GGA-PBEsol gives the ZrFe₄Si₂(100) surface in P4₂/mnm (3.4 Å thick film) a magnetic moment per atom of 0.86 μ_B/atom.
vdW-DF2 predicts that the (001) surface of RuIr3Co in C2/m (10.1 Å film) has a magnetic moment per atom of 0.26 μ_B/atom.